Zr2S2SeTe (P3m1) / rVV10 / density of states within about 0.2 eV of the Fermi energy 0.276 states/eV per atom / arithmetic mean of the Voigt and Reuss shear moduli 20.41 GPa / VRH Young's modulus 51.01 GPa / C$_{11}$ 96.36 GPa / C$_{12}$ 20.74 GPa / C$_{13}$ 12.89 GPa